Calculated properties

the gas-phase protolysis Al(N(CH3)2)3 + N2H4 → Al(N(CH3)2)2(NH2NH) + HN(CH3)2 | ωB97X-D3(BJ) | ΔS of reaction at 1 bar and 298 K 22.0 J/(mol K) | ΔZPE of reaction -1.4 kJ mol⁻¹
attack by H$_2$O$_2$, with retention of its O–O bond, that ruptures the Ge–O bond of a GeH(SiH$_3$)$_2$-OH cluster representing SiGe in aqueous medium, microsolvated by 3 additional H2O, c(etchant) = 1 mol/L, direct path without an adduct | ωB97M-V/C-PCM//B3LYP-D4 (remark: this method missed its lab check; the change with temperature is unreliable) | log10 of the pseudo-first-order Eyring rate constant per bond in s⁻¹ at 80 °C and 1 mol/L etchant -2.6